Bi2O2(SeO4) (Ccce, orthorhombic), electrons in the conduction band / r²SCAN + spin-orbit coupling / Seebeck coefficient at 600 K (doping 1e+18 per cm³): -523 μV/K / Seebeck coefficient at 600 K (doping 1e+19 per cm³): -327 μV/K / Seebeck coefficient at 600 K (doping 1e+20 per cm³): -148 μV/K / Seebeck coefficient at 600 K (doping 1e+21 per cm³): -33 μV/K
scheelite-type SrMoO4 (I41/a, tetragonal), p-type carriers / HSE06 + spin-orbit coupling / Seebeck coefficient at 600 K (doping 1e+18 per cm³): 816 μV/K / Seebeck coefficient at 600 K (doping 1e+19 per cm³): 618 μV/K / Seebeck coefficient at 600 K (doping 1e+20 per cm³): 420 μV/K / Seebeck coefficient at 600 K (doping 1e+21 per cm³): 225 μV/K
CaTiTeO6 (P312, trigonal), p-type carriers / r²SCAN + spin-orbit coupling (remark: The holes are so heavy that they may hop rather than move in bands, which the calculation assumes) / Seebeck coefficient at 600 K (doping 1e+18 per cm³): 841 μV/K / Seebeck coefficient at 600 K (doping 1e+19 per cm³): 642 μV/K / Seebeck coefficient at 600 K (doping 1e+20 per cm³): 444 μV/K / Seebeck coefficient at 600 K (doping 1e+21 per cm³): 245 μV/K
SmTe2 (P4/nmm, tetragonal), p-type carriers / r²SCAN + spin-orbit coupling (remark: The undoped crystal's own electrons and holes change the coefficient by 10 μV/K or more up to 10²⁰ per cm³ at 300 K, up to 10²¹ at 600 K and up to 10²¹ at 900 K, and the second set's often at heavier doping and lower temperature too. Those values hang on the overlap, and on giving electrons and holes the same relaxation time. r2SCAN can close a real gap) / Seebeck coefficient at 600 K (doping 1e+18 per cm³): 2 μV/K / Seebeck coefficient at 600 K (doping 1e+19 per cm³): 2 μV/K / Seebeck coefficient at 600 K (doping 1e+20 per cm³): 2 μV/K / Seebeck coefficient at 600 K (doping 1e+21 per cm³): 0 μV/K